First-principles data

Formula & Symmetry & Method & Remark & Result & experimental value \\
\hline
ordered GaP0.5As0.5 & P3m1 & GFN1-xTB (tight binding) & - & arithmetic mean of the Voigt and Reuss shear moduli 34.48 GPa; polycrystalline Young's modulus (Hill) 87.51 GPa; elastic stiffness constant C11 113.6 GPa; elastic stiffness constant C12 44.30 GPa; elastic stiffness constant C13 29.78 GPa; elastic stiffness constant C33 132.9 GPa & - \\
ordered Cd0.2Hg0.8S & I-4m2 & r²SCAN & - & arithmetic mean of the Voigt and Reuss shear moduli 15.02 GPa; polycrystalline Young's modulus (Hill) 41.54 GPa; elastic stiffness constant C11 85.18 GPa; elastic stiffness constant C12 38.48 GPa; elastic stiffness constant C13 53.59 GPa; elastic stiffness constant C33 68.86 GPa & - \\
ordered GaP0.8As0.2 & I-4m2 & PET-OMAD-S (machine-learned potential) & - & arithmetic mean of the Voigt and Reuss shear moduli 43.60 GPa; polycrystalline Young's modulus (Hill) 109.6 GPa; elastic stiffness constant C11 141.6 GPa; elastic stiffness constant C12 28.16 GPa; elastic stiffness constant C13 55.44 GPa; elastic stiffness constant C33 114.4 GPa & - \\
CdMnSeTe & Cm & SevenNet-l3i5 (machine-learned potential) & - & arithmetic mean of the Voigt and Reuss shear moduli 11.53 GPa; polycrystalline Young's modulus (Hill) 31.70 GPa & - \\
In3GaNAs3 & Pm & PBE & doubtful & arithmetic mean of the Voigt and Reuss shear moduli 30.53 GPa; polycrystalline Young's modulus (Hill) 78.57 GPa; Poisson's ratio ν_H in the Hill approximation 0.287; hardness (Vickers, empirical estimate) 4.611 GPa; polycrystalline longitudinal sound velocity 4.272 km/s; aggregate shear-wave velocity V_S 2.337 km/s & - \\
rocksalt aluminum nitride & - & PBEsol & - & arithmetic mean of the Voigt and Reuss shear moduli 226.0 GPa; polycrystalline Young's modulus (Hill) 527.6 GPa; elastic stiffness constant C11 455.7 GPa; elastic stiffness constant C12 168.8 GPa; elastic stiffness constant C44 306.5 GPa & AlN (P63mc): shear modulus = 131 GPa (ceramic, average over several tests, plate impact tests), Young's modulus = 340 GPa (ceramic, 98% AlN) \\
Cs3NbO8 & I-42m & SevenNet-l3i5 (machine-learned potential) & - & arithmetic mean of the Voigt and Reuss shear moduli 7.43 GPa; polycrystalline Young's modulus (Hill) 19.93 GPa; elastic stiffness constant C11 45.19 GPa; elastic stiffness constant C12 16.74 GPa; elastic stiffness constant C13 12.23 GPa; elastic stiffness constant C33 25.40 GPa & - \\
IrTe2 & Pnnm & PET-OMat-S (machine-learned potential) & - & arithmetic mean of the Voigt and Reuss shear moduli 33.53 GPa; polycrystalline Young's modulus (Hill) 90.23 GPa & - \\